{"compound": "Ag1 In1 Se2", "space_group": "#166", "system": "r²SCAN geometry", "method": "r²SCAN + spin-orbit coupling + Boltzmann transport with a constant relaxation time", "remark": "the same calculation in r2SCAN missed its lab check on Hall coefficients for a constant mean free path; it has a gap, or nearly one, in some functional, so may be no metal; the lattice has imaginary phonons at 295 K in one or more functionals; the mean Hall coefficient's sign depends on the scattering that is assumed", "ordinary Hall effect (OHE) coefficient in a weak a-axis magnetic field at 295 K (negative for electrons) [×10⁻¹⁰ m³/C]": -128, "RH (ordinary, B → 0, B ∥ c, T = 295 K, negative if electron-like) [×10⁻¹⁰ m³/C]": -142, "295 K ordinary Hall coeff. (low field, avg. over directions, − for electrons, + for holes) [×10⁻¹⁰ m³/C]": -132}
{"compound": "Mo1 Ni1 P1", "space_group": "#189", "system": "r²SCAN geometry", "method": "r²SCAN + Boltzmann transport with a constant relaxation time", "remark": "this method missed its lab check on Hall coefficients for a constant mean free path", "ordinary Hall effect (OHE) coefficient in a weak a-axis magnetic field at 295 K (negative for electrons) [×10⁻¹⁰ m³/C]": -9.87, "RH (ordinary, B → 0, B ∥ c, T = 295 K, negative if electron-like) [×10⁻¹⁰ m³/C]": -10.0, "295 K ordinary Hall coeff. (low field, avg. over directions, − for electrons, + for holes) [×10⁻¹⁰ m³/C]": -9.92}
{"compound": "Ti3AuH3", "space_group": "Pm-3n", "system": "r2SCAN structure", "method": "LAK + Boltzmann transport with a constant relaxation time", "remark": "the same calculation in r2SCAN missed its lab check on Hall coefficients for a constant mean free path", "ordinary low-field Hall coefficient RH at 295 K (negative for electrons) [×10⁻¹⁰ m³/C]": 7.81}
{"compound": "Ga2 Y1", "space_group": "#191", "system": "r²SCAN geometry", "method": "HSE06 + Boltzmann transport with a constant mean free path", "remark": "the same calculation in r2SCAN missed its lab check; the lattice has imaginary phonons at 295 K in one or more functionals", "ordinary Hall effect (OHE) coefficient in a weak a-axis magnetic field at 295 K (negative for electrons) [×10⁻¹⁰ m³/C]": 0.400, "RH (ordinary, B → 0, B ∥ c, T = 295 K, negative if electron-like) [×10⁻¹⁰ m³/C]": 1.41, "295 K ordinary Hall coeff. (low field, avg. over directions, − for electrons, + for holes) [×10⁻¹⁰ m³/C]": 0.738}
{"compound": "Li2AgGe", "space_group": "R-3m", "system": "r2SCAN structure", "method": "LAK + Boltzmann transport with a constant relaxation time", "remark": "the same calculation in r2SCAN missed its lab check on Hall coefficients for a constant mean free path; so anisotropic that a polycrystal's value can lie far from the mean", "ordinary Hall effect (OHE) coefficient in a weak a-axis magnetic field at 295 K (negative for electrons) [×10⁻¹⁰ m³/C]": 0.783, "RH (ordinary, B → 0, B ∥ c, T = 295 K, negative if electron-like) [×10⁻¹⁰ m³/C]": 4.28, "295 K ordinary Hall coeff. (low field, avg. over directions, − for electrons, + for holes) [×10⁻¹⁰ m³/C]": 1.95}
{"compound": "Hg3 Sr1", "space_group": "#194", "system": "r²SCAN geometry", "method": "r²SCAN + Boltzmann transport with a constant mean free path", "remark": "this method missed its lab check; a component's sign depends on the scattering that is assumed", "ordinary Hall effect (OHE) coefficient in a weak a-axis magnetic field at 295 K (negative for electrons) [×10⁻¹⁰ m³/C]": -3.36, "RH (ordinary, B → 0, B ∥ c, T = 295 K, negative if electron-like) [×10⁻¹⁰ m³/C]": 1.79, "295 K ordinary Hall coeff. (low field, avg. over directions, − for electrons, + for holes) [×10⁻¹⁰ m³/C]": -1.64}
{"compound": "As1 Hg1 K1", "space_group": "#194", "system": "r²SCAN geometry", "method": "PBEsol + Boltzmann transport with a constant relaxation time", "remark": "the same calculation in r2SCAN missed its lab check on Hall coefficients for a constant mean free path; without dispersion, so weakly bound layers or chains may lie too far apart; its Fermi surface is small, so slight doping could change this greatly; it has a gap, or nearly one, in some functional, so may be no metal; the mean Hall coefficient's sign depends on the scattering that is assumed; may not be converged; so anisotropic that a polycrystal's value can lie far from the mean", "ordinary Hall effect (OHE) coefficient in a weak a-axis magnetic field at 295 K (negative for electrons) [×10⁻¹⁰ m³/C]": -233, "RH (ordinary, B → 0, B ∥ c, T = 295 K, negative if electron-like) [×10⁻¹⁰ m³/C]": -829, "295 K ordinary Hall coeff. (low field, avg. over directions, − for electrons, + for holes) [×10⁻¹⁰ m³/C]": -432}
{"compound": "B2 Co1 W2", "space_group": "#71", "system": "r²SCAN geometry, a < b < c setting", "method": "LAK + Boltzmann transport with a constant mean free path", "remark": "the same calculation in r2SCAN missed its lab check; the mean Hall coefficient's sign depends on the scattering that is assumed", "ordinary Hall effect (OHE) coefficient in a weak a-axis magnetic field at 295 K (negative for electrons) [×10⁻¹⁰ m³/C]": 0.482, "normal Hall coefficient at 295 K (low field along b, negative for n-type conduction) [×10⁻¹⁰ m³/C]": -0.647, "RH (ordinary, B → 0, B ∥ c, T = 295 K, negative if electron-like) [×10⁻¹⁰ m³/C]": 1.67, "295 K ordinary Hall coeff. (low field, avg. over directions, − for electrons, + for holes) [×10⁻¹⁰ m³/C]": 0.501}
{"compound": "B1 YSb", "system": "r²SCAN geometry", "method": "r²SCAN + spin-orbit coupling + Boltzmann transport with a constant mean free path", "remark": "the same calculation in r2SCAN missed its lab check; without dispersion, so weakly bound layers or chains may lie too far apart; the mean Hall coefficient's sign depends on the scattering that is assumed", "ordinary low-field Hall coefficient RH at 295 K (negative for electrons) [×10⁻¹⁰ m³/C]": -18.9}
{"compound": "1H-CaAlSi", "system": "r²SCAN geometry", "method": "LAK + Boltzmann transport with a constant mean free path", "remark": "the same calculation in r2SCAN missed its lab check; the mean Hall coefficient's sign depends on the scattering that is assumed", "ordinary Hall effect (OHE) coefficient in a weak a-axis magnetic field at 295 K (negative for electrons) [×10⁻¹⁰ m³/C]": 0.182, "RH (ordinary, B → 0, B ∥ c, T = 295 K, negative if electron-like) [×10⁻¹⁰ m³/C]": -1.83, "295 K ordinary Hall coeff. (low field, avg. over directions, − for electrons, + for holes) [×10⁻¹⁰ m³/C]": -0.489}
{"compound": "Sr2Pd", "space_group": "Pnma", "system": "r2SCAN structure, axes b < a < c", "method": "HSE06 + Boltzmann transport with a constant mean free path", "remark": "the same calculation in r2SCAN missed its lab check", "ordinary Hall effect (OHE) coefficient in a weak a-axis magnetic field at 295 K (negative for electrons) [×10⁻¹⁰ m³/C]": -5.24, "normal Hall coefficient at 295 K (low field along b, negative for n-type conduction) [×10⁻¹⁰ m³/C]": -8.20, "RH (ordinary, B → 0, B ∥ c, T = 295 K, negative if electron-like) [×10⁻¹⁰ m³/C]": -21.1, "295 K ordinary Hall coeff. (low field, avg. over directions, − for electrons, + for holes) [×10⁻¹⁰ m³/C]": -11.5}
{"compound": "Sb4 Zr5", "space_group": "#193", "system": "r²SCAN geometry", "method": "r²SCAN + Boltzmann transport with a constant relaxation time", "remark": "this method missed its lab check on Hall coefficients for a constant mean free path; the mean Hall coefficient's sign depends on the scattering that is assumed; so anisotropic that a polycrystal's value can lie far from the mean", "ordinary Hall effect (OHE) coefficient in a weak a-axis magnetic field at 295 K (negative for electrons) [×10⁻¹⁰ m³/C]": -9.51, "RH (ordinary, B → 0, B ∥ c, T = 295 K, negative if electron-like) [×10⁻¹⁰ m³/C]": 8.29, "295 K ordinary Hall coeff. (low field, avg. over directions, − for electrons, + for holes) [×10⁻¹⁰ m³/C]": -3.58}
{"compound": "Nb1 Pt1 Si1", "space_group": "#62", "system": "r2SCAN-relaxed structure, b < a < c", "method": "r²SCAN + Boltzmann transport with a constant mean free path", "remark": "this method missed its lab check; the bands' parts of the mean Hall coefficient nearly cancel, so unequal scattering could change even its sign", "ordinary Hall effect (OHE) coefficient in a weak a-axis magnetic field at 295 K (negative for electrons) [×10⁻¹⁰ m³/C]": -2.62, "normal Hall coefficient at 295 K (low field along b, negative for n-type conduction) [×10⁻¹⁰ m³/C]": -7.52, "RH (ordinary, B → 0, B ∥ c, T = 295 K, negative if electron-like) [×10⁻¹⁰ m³/C]": 0.386, "295 K ordinary Hall coeff. (low field, avg. over directions, − for electrons, + for holes) [×10⁻¹⁰ m³/C]": -3.25}
{"compound": "Sn2 Y1 Zn1", "space_group": "#129", "system": "r²SCAN geometry", "method": "PBEsol + Boltzmann transport with a constant relaxation time", "remark": "the same calculation in r2SCAN missed its lab check on Hall coefficients for a constant mean free path", "ordinary Hall effect (OHE) coefficient in a weak a-axis magnetic field at 295 K (negative for electrons) [×10⁻¹⁰ m³/C]": 0.613, "RH (ordinary, B → 0, B ∥ c, T = 295 K, negative if electron-like) [×10⁻¹⁰ m³/C]": 0.840, "295 K ordinary Hall coeff. (low field, avg. over directions, − for electrons, + for holes) [×10⁻¹⁰ m³/C]": 0.689}
{"compound": "Ge3 Ir1 La1", "space_group": "#107", "system": "r²SCAN geometry", "method": "LAK + Boltzmann transport with a constant mean free path", "remark": "the same calculation in r2SCAN missed its lab check", "ordinary Hall effect (OHE) coefficient in a weak a-axis magnetic field at 295 K (negative for electrons) [×10⁻¹⁰ m³/C]": 1.76, "RH (ordinary, B → 0, B ∥ c, T = 295 K, negative if electron-like) [×10⁻¹⁰ m³/C]": 1.27, "295 K ordinary Hall coeff. (low field, avg. over directions, − for electrons, + for holes) [×10⁻¹⁰ m³/C]": 1.59}
{"compound": "fluorite-type AuIn2", "method": "RPBE + Boltzmann transport with electron-phonon scattering", "remark": "the same calculation in r2SCAN missed its lab check on Hall coefficients for a constant mean free path", "ordinary low-field Hall coefficient RH at 295 K (negative for electrons) [×10⁻¹⁰ m³/C]": 0.698, "phonon-limited Hall mobility μH at 295 K [cm2/V·s]": 7.1}
{"compound": "Hg1 P1 Pd5", "space_group": "#123", "system": "r²SCAN geometry", "method": "HSE06 + Boltzmann transport with a constant mean free path", "remark": "the same calculation in r2SCAN missed its lab check; the mean Hall coefficient's sign depends on the scattering that is assumed", "ordinary Hall effect (OHE) coefficient in a weak a-axis magnetic field at 295 K (negative for electrons) [×10⁻¹⁰ m³/C]": 2.64, "RH (ordinary, B → 0, B ∥ c, T = 295 K, negative if electron-like) [×10⁻¹⁰ m³/C]": 1.03, "295 K ordinary Hall coeff. (low field, avg. over directions, − for electrons, + for holes) [×10⁻¹⁰ m³/C]": 2.10}
{"compound": "TaBe12", "space_group": "I4/mmm", "system": "r2SCAN structure", "method": "r²SCAN + Boltzmann transport with a constant mean free path", "remark": "this method missed its lab check", "ordinary Hall effect (OHE) coefficient in a weak a-axis magnetic field at 295 K (negative for electrons) [×10⁻¹⁰ m³/C]": 2.04, "RH (ordinary, B → 0, B ∥ c, T = 295 K, negative if electron-like) [×10⁻¹⁰ m³/C]": 1.98, "295 K ordinary Hall coeff. (low field, avg. over directions, − for electrons, + for holes) [×10⁻¹⁰ m³/C]": 2.02}
{"compound": "Na1 O4 Pt3", "space_group": "#223", "system": "r²SCAN geometry", "method": "r²SCAN + Boltzmann transport with a constant mean free path", "remark": "this method missed its lab check; the bands' parts of the mean Hall coefficient nearly cancel, so unequal scattering could change even its sign", "ordinary low-field Hall coefficient RH at 295 K (negative for electrons) [×10⁻¹⁰ m³/C]": 0.119}
{"compound": "1T-PdTe2", "system": "r²SCAN geometry", "method": "r²SCAN + Boltzmann transport with a constant relaxation time", "remark": "this method missed its lab check on Hall coefficients for a constant mean free path; without dispersion, so weakly bound layers or chains may lie too far apart", "ordinary Hall effect (OHE) coefficient in a weak a-axis magnetic field at 295 K (negative for electrons) [×10⁻¹⁰ m³/C]": -2.92, "RH (ordinary, B → 0, B ∥ c, T = 295 K, negative if electron-like) [×10⁻¹⁰ m³/C]": -3.24, "295 K ordinary Hall coeff. (low field, avg. over directions, − for electrons, + for holes) [×10⁻¹⁰ m³/C]": -3.02}
{"compound": "Ge1 Nb3 S6", "space_group": "#193", "system": "r²SCAN geometry", "method": "HSE06 + Boltzmann transport with a constant mean free path", "remark": "the same calculation in r2SCAN missed its lab check; so anisotropic that a polycrystal's value can lie far from the mean", "ordinary Hall effect (OHE) coefficient in a weak a-axis magnetic field at 295 K (negative for electrons) [×10⁻¹⁰ m³/C]": 9.60, "RH (ordinary, B → 0, B ∥ c, T = 295 K, negative if electron-like) [×10⁻¹⁰ m³/C]": 14.7, "295 K ordinary Hall coeff. (low field, avg. over directions, − for electrons, + for holes) [×10⁻¹⁰ m³/C]": 11.3}
{"compound": "L12 Pt3Ga", "space_group": "#221", "system": "r²SCAN geometry", "method": "HSE06 + Boltzmann transport with a constant relaxation time", "remark": "the same calculation in r2SCAN missed its lab check on Hall coefficients for a constant mean free path; the lattice has imaginary phonons at 295 K in one or more functionals", "ordinary low-field Hall coefficient RH at 295 K (negative for electrons) [×10⁻¹⁰ m³/C]": 1.10}
{"compound": "Ca1 In4 Pd1", "space_group": "#63", "system": "r2SCAN cell and atomic positions, with b > c > a", "method": "r²SCAN + Boltzmann transport with a constant relaxation time", "remark": "this method missed its lab check on Hall coefficients for a constant mean free path", "ordinary Hall effect (OHE) coefficient in a weak a-axis magnetic field at 295 K (negative for electrons) [×10⁻¹⁰ m³/C]": 0.485, "normal Hall coefficient at 295 K (low field along b, negative for n-type conduction) [×10⁻¹⁰ m³/C]": 0.036, "RH (ordinary, B → 0, B ∥ c, T = 295 K, negative if electron-like) [×10⁻¹⁰ m³/C]": 2.26, "295 K ordinary Hall coeff. (low field, avg. over directions, − for electrons, + for holes) [×10⁻¹⁰ m³/C]": 0.927}
{"compound": "alpha-ZrSi", "space_group": "Pnma", "system": "r2SCAN structure, axes b < c < a", "method": "r²SCAN + Boltzmann transport with a constant mean free path", "remark": "this method missed its lab check; a component's sign depends on the scattering that is assumed; the bands' parts of the mean Hall coefficient nearly cancel, so unequal scattering could change even its sign", "ordinary Hall effect (OHE) coefficient in a weak a-axis magnetic field at 295 K (negative for electrons) [×10⁻¹⁰ m³/C]": -6.08, "normal Hall coefficient at 295 K (low field along b, negative for n-type conduction) [×10⁻¹⁰ m³/C]": -21.6, "RH (ordinary, B → 0, B ∥ c, T = 295 K, negative if electron-like) [×10⁻¹⁰ m³/C]": 0.614, "295 K ordinary Hall coeff. (low field, avg. over directions, − for electrons, + for holes) [×10⁻¹⁰ m³/C]": -9.03}